Simulation summary

Crystal & Space group & Functional & Result \\
\hline
Al$_{2}$AsI & Cm & rVV10 & average nearest-neighbor distance for aluminum atoms 2.523 Å \\
Al3In5N4P4 & Cm & LDA & average nearest-neighbor distance for aluminum atoms 1.905 Å; average nearest-neighbor distance for indium atoms 2.189 Å \\